formula & symmetry & case & method & WF [eV] \\
\hline
Ga$_2$ZnIrBa & P4/mmm & (001) surface, outermost layer IrGa$_2$, subsurface BaZn & DFT-r2SCAN & 4.7 \\